First-principles data

| compound | symmetry | method | result |
|---|---|---|---|
| Ag$_2$CdSnTe$_3$S | No. 8 | HSE | theoretical minimum direct band gap 0.66 eV; theoretical E$_g$^SOC 0.53 eV; theoretical minimum direct band gap with spin-orbit coupling 0.55 eV |
| RbBaUI$_6$ | No. 163 | r2SCAN+U | theoretical minimum direct band gap 2.50 eV; theoretical E$_g$^SOC 2.24 eV |
| Ca2ScRuO6 | P2_1/c | HSE | theoretical minimum direct band gap 2.47 eV |
| CrTaMoO$_6$ | No. 15 | HSE | theoretical minimum direct band gap 1.23 eV |